Calculated properties

Calculations on InGa3N4 [P-43m] with PBE+D3(BJ) (remark: doubtful: it includes the strain energy of another functional's geometry) yield a mixing energy relative to GaN and InN in the F4̄3m structure of 39.50 meV/atom.